DFT results

1. 2H-aluminum nitride, Ru substitutional on Al, charge -1, spin 1, about C3v symmetry, nucleus: Al with 4 N at 1.85 to 1.92 Å, 2.92 Å from the atom with the most spin, mean of 3 alike: DD-PBE0 on HSE06 geometries (remark: the ground state is unsure) N↑ − N↓ in the atom's Voronoi cell 0.001 electrons
2. Al(CH3)Cl2* dissociation to Al(CH3)Cl* + Cl* at the (100) surface of rhodium: rev-vdW-DF2 (remark: this method missed its lab check) Ea from the adsorbed reactant 0.09 eV, transition-state energy relative to the gas-phase reactant -2.25 eV
3. α-cristobalite SiO2(101) with 4.9 Q³ silanols/nm², O atom (in C3H9O5Si; bonded to O and Si) of the adsorbed product of the step O-SiMe(OMe)2* + O3 → O-Si(OMe)2(OOOMe)* (earlier: SiMe(OMe)3 binds at O-H and loses OMe as MeOH), at a coverage of 0.61/nm²: r2SCAN ΔSCF on r2SCAN+rVV10 geometries (remark: its lab check passed, but had no case like this; the product may have lower forms) initial-state part of BE(O 1s) − BE(substrate O 1s) 1.14 eV
4. hydroxylated α-Al2O3(1-102), with 4.1 terminal OH and 4.1 bridging OH per nm², surface Al atom (bonded to 4 O, and to O of the adsorbate; 0.7 Å below the adsorbate-free surface's top heavy atom) beside intact adsorbed acetic acid, coverage 0.82 per nm²: r2SCAN on r2SCAN+rVV10 geometries (remark: a bond of the surface opens) Bader effective charge of aluminum in the ground state 2.51 e, final-state partial charge on Al from Bader analysis, including the charge of the core hole 2.95 e
5. cyclo[CH2CH2CH2CHCH]_ads → cyclo[CH2CH2CHCHCH]_ads + H_ads at the Si/Ti-terminated Ti5Si3(0001) surface: rev-vdW-DF2 (remark: the program warned about an electronic state) length of the breaking C-H bond in the transition state 1.80 angstrom, absolute value of the transition-state imaginary frequency, frozen slab 738 cm-1, q_ads(TS), net Bader charge -1.09 e, ZPE correction to the forward barrier -0.15 eV
6. bare (110)-oriented rutile GeO2 surface, etch step *Ge + *OH + HBr(g) → *Ge-Br + H2O(g) (HBr turning OH into H2O; once the site has reacted with 1 HBr), periodic slab with a lateral area of 1.07 nm²: transition-state theory on HSE06-D3(BJ)//r2SCAN+rVV10 (remark: not checked against measurements; sensitive to the slab's thickness; the products lie above the transition state) log10 k (k in s⁻¹, reaction from the adsorbed state, 25 °C) 11.3, log10 k (k in s⁻¹, reaction from the adsorbed state, 250 °C) 11.5, log10 k (k in s⁻¹, reaction from the adsorbed state, 600 °C) 11.6
7. aqueous conversion of [AsO2(C3H2O4)(OH)]²⁻ (tetrahedral, singlet, ligand bound by 1 carboxyl O) to [As(C3H2O4)(OH)5]²⁻ (octahedral, singlet, ligand bound by 1 carboxyl O), balanced by liquid water; ligand, in any protonation state: malonate: r2SCAN-D4/SMD//B3LYP-D4 with no outer waters (remark: not checked against measurements) ΔG°(25 °C) 8.6 kJ mol⁻¹
8. wurtzite-structure ZnO with 8.33% of its cation sites occupied by Cd, (0001) film, +3% epitaxial strain, one Zn44Cd4O48 SQS supercell: r2SCAN+rVV10 mean BEC of Zn perpendicular to c 2.14 e, mean Born dynamical charge of Zn along [0001] or [001] (c axis) 2.13 e, mean BEC of Cd perpendicular to c 2.22 e, mean Born dynamical charge of Cd along [0001] or [001] (c axis) 2.25 e, mean BEC of O perpendicular to c -2.15 e, mean Born dynamical charge of O along [0001] or [001] (c axis) -2.14 e
9. amorphous Ga-Zn oxide (Ga:Zn = 2:1), O atom (bonded to 3 Ga; 3.28 Å from the defect) at an O vacancy (charge +2; the missing O was bonded to 2 Ga and 1 Zn; nearest metals Zn at 2.2 Å, Ga at 2.9 Å, Ga at 3.4 Å, Ga at 3.4 Å and Zn at 3.4 Å): r2SCAN (remark: not checked against measurements; a learned potential made the glass; includes a lasting rearrangement of the glass; without the cell's charged background, about 0.2 eV higher per unit of positive charge; with the core hole its sign may differ) O 1s binding energy shift in the initial-state approximation, relative to the O mean in the pristine film 0.79 eV, initial-state O 1s core-level shift (CLS) from the same atom's binding energy in the pristine structure -0.03 eV
10. ZrO2 on Al2O3 (both amorphous), Zr atom (bonded to 6 O at 2.04 to 2.31 Å; 3.6 Å from the defect's centre; 3.6 Å into the amorphous ZrO2 from the interface) at an O vacancy (charge +2; 4.2 Å into the amorphous ZrO2 from the interface) in a stack: HSE06 ΔSCF (remark: atoms' shifts narrowly missed their lab check; one small model of the interface; includes a wider rearrangement of the stack; atoms move off their sites) Zr 3d XPS peak shift toward higher binding energy from the average position inside the amorphous ZrO2 before the defect is introduced 0.39 eV
11. Al(iPr-amd)Cl2* → AlCl2* + iPr-amd* over Al-terminated NiAl(100), iPr-amd: N,N'-diisopropylacetamidinate: optB88-vdW//rev-vdW-DF2 (remark: this method puts whole depositions too far uphill) ΔrE for separately adsorbed species -0.12 eV
12. a-In-Zn-O (cation ratio In:Zn = 1:2), Zn atom (neighbours O at 2.06, 2.08, 2.10 and 2.12 Å; H at 1.72 Å; nearest metal Zn at 2.93 Å; 1.72 Å from the defect) at an O vacancy with one H 2.9 Å away (charge -1; as H on metal; the missing O was bonded to 4 Zn; the metals nearest to the vacant site are Zn at 1.5 Å, Zn at 1.6 Å, Zn at 1.8 Å, Zn at 2.3 Å and Zn at 3.2 Å): r2SCAN ΔSCF (remark: not checked against measurements; a learned potential made the glass; it may ionize in a larger cell; metals trap two of the electrons, and in HSE06 such forms are almost never as stable as charge +1; without the cell's charged background, about 0.2 eV higher per unit of positive charge) Zn 2p chemical shift in binding energy, referenced to the average of all Zn sites in the defect-free film -0.33 eV
13. bixbyite dysprosium oxide, H in an interstitial position, Δμi = 0 for all elements, relative to the elemental phases: rev-vdW-DF2 with HSE06 band edges (remark: a lower state may be missing; the guest's 4f shell is frozen; not checked against measurements) ΔHf (EF = E_VBM + Eg/2) 0.12 eV
14. a-In-Ga-O (cation ratio In:Ga = 2:1), O atom (bonded to 4 In; 3.20 Å from the defect) at interstitial H (charge +1; as a hydroxyl; nearest metals Ga at 2.6 Å, In at 2.7 Å, In at 2.8 Å, In at 2.8 Å and Ga at 3.1 Å): HSE06 on r2SCAN geometries (remark: such values missed their lab check; a learned potential made the glass; the sign means little, as η is near 1) ¹⁷O NMR quadrupolar coupling parameter C_Q 2.57 MHz
15. amorphous phase of In-Ga-Zn-O with 2:1:3 cation stoichiometry, Ga atom (bonded to 5 O; 3.66 Å from the defect) at an O vacancy holding one H (charge +1; as H on metal; the missing O was bonded to 3 In and 1 Zn; nearest metals In at 2.0 Å, In at 2.1 Å, Zn at 2.5 Å, In at 2.6 Å and Zn at 3.2 Å): LAK on r2SCAN geometries (remark: such values missed their lab check; a learned potential made the glass) ⁷¹Ga quadrupole coupling constant (C_Q) -10.7 MHz
16. Nb(110) surface, no adsorbates or surface termination groups, reaction N2H4 → NH2* + NH2* (dissociative adsorption), 1.23 nm² slab cell: RPBE//r2SCAN+rVV10 (remark: not checked against measurements) binding energy before reaction (negative if bound) -0.82 eV, energy of reaction, from isolated reactants to product -3.61 eV
17. otherwise clean GaAs(001)–c(4 × 4)-α, reaction H2(g) + CH3* → H* + CH4(g) (exchange with a surface group; the molecule's H atom bonds to the surface group's C atom, and the rest of the molecule stays on the surface) at a surface Ga atom, H on a neighbouring As, middle dimer of its block, 1.28 nm² cell: transition-state theory on HSE06-D3(BJ)//r2SCAN+rVV10 (remark: not checked against measurements) log10 of the number of barrier crossings per second per free site from the gas at 1 Torr, 400 °C -8.9
18. the aqueous oxidation of the Si-Si bond of SiH-Si at a corner of a ten-atom cage cut from silicon and capped with H, as on a (111) face (a cluster model of silicon) by H2O2 with HF, 3 further explicit waters, etchant at 1 mol/L, its parts already together, one-step oxidation: r2SCAN-D4/SMD//B3LYP-D4 (remark: this method missed its lab check; the change with temperature is unreliable) log10 of the Eyring rate constant per bond (s⁻¹) at 80 °C and 1 M preassociated etchant -1.1
19. Ta-Ir compound TaIr in No. 51, (001)-oriented single crystal, current in the (001) plane at 90° to [010], completely diffuse boundary scattering at the surfaces: PBEsol + a Boltzmann size-effect model (remark: not checked against measurements; its bulk resistivity comes from a calculation that missed its lab check; the lattice has imaginary phonons at 295 K in one or more functionals) thin-film resistivity at 295 K and 5 nm thickness 57.6 μΩ-cm, thin-film resistivity at 295 K and 10 nm thickness 51.4 μΩ-cm, thin-film resistivity at 295 K and 20 nm thickness 48.1 μΩ-cm
20. the gas-phase ligand exchange ReF6 + SiH2I2 → ReF5I + SiH2FI: ωB97X-D3(BJ) length of the first reactant's rhenium–fluorine bond undergoing reaction 1.82 angstrom, Re–F Mayer bond order in the first reactant (reacting bond) 1.07, Hirshfeld atomic charge on rhenium in reactant 1 0.92 e, r(Si-I) for the reacting bond of reactant 2 2.41 angstrom, MBO of the reacting Si–I bond in reactant 2 1.18, Si Hirshfeld charge (reactant 2) 0.24 e
21. reaction Co(tmeda)Cl2* + H* → Co(tmeda)Cl* + HCl* on Co/Si-terminated CoSi2(110), tmeda: tetramethylethylenediamine: harmonic transition-state theory on optB88-vdW//rev-vdW-DF2 (remark: the same calculation in rev-vdW-DF2 missed its lab check on barriers; the path's real top is probably higher; probably too high; only an estimate, as no saddle converged) common logarithm of the rate constant of the forward reaction in s⁻¹ per site, at 200 °C and unit coverages 6.1, common logarithm of the rate constant of the forward reaction in s⁻¹ per site, at 300 °C and unit coverages 7.8, common logarithm of the rate constant of the forward reaction in s⁻¹ per site, at 400 °C and unit coverages 9.1, log10 of the backward rate constant in site⁻¹ s⁻¹ at 300 °C and unit coverages 10.5
22. bixbyite In2O3 in Ia-3, Ag on In's site, charge +1, spin 1/2, on the In site with 6 O at a mean 2.18 Å, about Ci symmetry, nucleus: In with 6 O at 2.12 to 2.26 Å, 3.34 Å from the atom with the most spin, mean of 2 alike: r2SCAN on HSE06 geometries (remark: the isotropic part lacks core polarization) indium-115 isotropic HFC constant -14.8 MHz, axial component of the ¹¹⁵In hyperfine tensor, (A∥ − a_iso)/2 0.07 MHz
23. overall reaction 5 Mo(CO)6(g) + 3 SiCl4(g) + 6 H2(g) ⟶ Mo5Si3(s) + 30 CO(g) + 12 HCl(g): RPBE//rev-vdW-DF2 (remark: this method missed its lab check, putting depositions too far uphill) reaction energy without zero-point or thermal corrections 27.90 eV, ΔG at 200 °C with each gas at 1 bar 6.76 eV, ΔG at 300 °C with each gas at 1 bar 2.69 eV, ΔG at 400 °C with each gas at 1 bar -1.32 eV
24. wurtzite GaN in P63mc, S on N's site next to a vacancy of Ga, charge +1, spin 3/2, about C3v symmetry, nucleus: Ga with 3 N at 1.92 to 1.93 Å and 1 S at 2.29 Å, 3.32 Å from the atom with the most spin, mean of 3 alike: r2SCAN on HSE06 geometries (remark: the ground state is unsure; the isotropic part lacks core polarization; in a test radical the isotropic part was over 25% off the all-electron value) gallium-69 contact hyperfine constant -0.86 MHz, ⁶⁹Ga anisotropic hyperfine parameter b (A∥ = a + 2b) 1.03 MHz